* hydroxylated monoclinic HfO2(-111), with 2.3 terminal OH and 2.3 bridging OH per nm², surface O atom (bonded to Hf, and to Hf of the adsorbate; accepting an H bond from O; 0.2 Å above the adsorbate-free surface's top heavy atom) beside the adsorbed product of the step (O)2Hf(NMe2)2* + H2O → (O)2Hf(NMe2)(OH)* + HNMe2 (earlier: Hf(NMe2)4 binds at O-H and loses NMe2 as HNMe2, then the grafted group loses NMe2 as HNMe2 to another O-H), coverage 0.76 per nm²: r2SCAN on r2SCAN+rVV10 geometries (remark: the product may have lower forms) ground-state Bader charge of O -1.26 e, Bader charge of O with the core hole (hole charge included) -0.75 e
* α-Al$_2$O$_3$ [R-3c], C–N defect pair (C$_{\mathrm{O}}$–N$_{\mathrm{O}}$), charge +3: DFT-r2SCAN net atomic charge from Bader analysis for one O atom 2.8 Å from the center of the defect -1.64 e, net atomic charge from Bader analysis for one Al atom 3.0 Å from the center of the defect 2.49 e, net atomic charge from Bader analysis for one O atom 3.0 Å from the center of the defect -1.68 e, net atomic charge from Bader analysis for one O atom 3.3 Å from the center of the defect -1.67 e, net atomic charge from Bader analysis for one Al atom 3.8 Å from the center of the defect 2.50 e, net atomic charge from Bader analysis for one O atom 3.8 Å from the center of the defect -1.67 e
* amorphous InGaZnO4 with 6.9 OH per nm², surface O atom (bonded to Zn and Ga, and to Si of the adsorbate; 0.5 Å below the adsorbate-free surface's top heavy atom) beside intact adsorbed Si(OEt)4, coverage 0.86 per nm²: r2SCAN on r2SCAN+rVV10 geometries (remark: one small patch, and a learned potential made the glass; the surface is metastable, as it has a lower form; partly dissociated, with a bond stretched by over 18%; a bond of the surface opens) ground-state Bader charge of O -1.45 e, Bader charge of O with the core hole (hole charge included) -0.87 e
* bixbyite In2O3 [Ia-3], interstitial H next to interstitial O, charge +1, atom: O with 1 H at 1.03 Å, 4 In at 2.23 to 2.41 Å and 1 O at 2.42 Å, 1.0 Å from the defect: DFT-r2SCAN ground-state Bader charge of O -1.36 e, O Bader charge variation ΔQ with respect to the perfect lattice -0.07 e
* amorphous SiO$_2$ with 4.1 OH groups/nm², surface O atom (bonded to Si, and to Ga of the adsorbate; 1.2 Å below the adsorbate-free surface's top heavy atom; one of 2 alike) beside the adsorbed product of the step O-H* + O-GaMe2* → (O)2GaMe* + CH4 (earlier: GaMe3 binds at O-H and loses Me as CH4), coverage 0.69 per nm²: r2SCAN on r2SCAN+rVV10 geometries (remark: one small patch, and a learned potential made the glass; the surface is metastable, as it has a lower form; the product may have lower forms) ground-state Bader charge of O -1.48 e, Bader charge of O with the core hole (hole charge included) -0.83 e, spread of initial-state O 1s binding-energy shifts over like sites (maximum minus minimum) 0.19 eV
* ZrO$_2$(-111) (monoclinic, hydroxylated, bridging OH at 4.5 nm⁻²), surface O atom (bonded to Zr, and to Zr of the adsorbate; accepting an H bond from O; 0.3 Å above the adsorbate-free surface's top heavy atom) beside the adsorbed product of the step O-Zr(C5H5)(NMe2)2* + H2O → O-Zr(C5H5)(NMe2)(OH)* + HNMe2 (earlier: ZrCp(NMe2)3 binds at O-H and loses NMe2 as HNMe2), coverage 0.75 per nm²: r2SCAN on r2SCAN+rVV10 geometries (remark: the product may have lower forms) ground-state Bader charge of O -1.24 e, Bader charge of O with the core hole (hole charge included) -0.77 e
* B4 ZnO, Si–vacancy defect pair (Si$_{\mathrm{Zn}}$–V$_{\mathrm{Zn}}$), charge 0: DFT-r2SCAN net atomic charge from Bader analysis for one O atom 1.1 Å from the center of the defect -1.49 e, mean QTAIM charge q(O) of 2 atoms 2.3 Å from the centre of the defect -1.49 e, mean QTAIM charge q(Zn) of 2 atoms 2.7 Å from the centre of the defect 1.29 e, net atomic charge from Bader analysis for one O atom 2.7 Å from the center of the defect -1.23 e, net atomic charge from Bader analysis for one Zn atom 2.8 Å from the center of the defect 1.27 e, net atomic charge from Bader analysis for one O atom 2.8 Å from the center of the defect -1.24 e
* RuSi [Pm-3m], interstitial O atom, another low site, O next to 2 Si and 2 Ru, 1.60 Å from the nearest ideal Si site: DFT-r2SCAN partial charge on oxygen from Bader analysis -1.54 e, QTAIM atomic basin volume of O 8.5 Å^3
* rutile SnO$_2$ [P4$_2$/mnm], Al–F defect pair (Al$_{\mathrm{Sn}}$–F$_{\mathrm{O}}$), charge 0: DFT-r2SCAN mean QTAIM charge q(O) of 4 atoms 2.1 Å from the centre of the defect -1.37 e, net atomic charge from Bader analysis for one O atom 3.0 Å from the center of the defect -1.39 e, mean QTAIM charge q(Sn) of 2 atoms 3.0 Å from the centre of the defect 2.58 e, mean QTAIM charge q(Sn) of 2 atoms 3.2 Å from the centre of the defect 2.56 e, mean QTAIM charge q(O) of 4 atoms 3.6 Å from the centre of the defect -1.28 e, net atomic charge from Bader analysis for one O atom 3.7 Å from the center of the defect -1.27 e
* O-precovered Ru(0001) (0.25 ML, hcp sites, 2×2), O atom (bonded to H and C; donating an H bond to O) of intact adsorbed CF3COOH, coverage 0.99 per nm²: r2SCAN on r2SCAN+rVV10 geometries ground-state Bader charge of O -1.20 e, Bader charge of O with the core hole (hole charge included) -0.73 e, gain in QTAIM electron population of the adsorbate due to the core hole (exaggerates the charge transfer) 0.59